Calculated properties

With r2SCAN + T-matrix and Boltzmann transport, we obtain for gadolinium at the carbon position in 3C-SiC (charge state +3, off-center Gd, free-carrier scattering neglected, defect concentration 1×10²⁰ cm⁻³) (remark: this method missed its lab check on dopants that give free carriers; the defect's scattering is probably a little low; may not be converged in the phonon mesh) a LTC at 300 K with the defect modelled solely by changes in interatomic force constants of 197 W/(m K).